interstitial C at the Σ5 (310)[001] symmetric tilt grain boundary in fluorite CoSi₂, A = 0.89 nm² per solute; PBEsol (remark: not checked against measurements; it's nearly two separate defects in one place); segregation energy from its most stable form, which pushes one Co off its site into an interstice, in bulk CoSi2 (negative if bound) (most stable site) -1.03 eV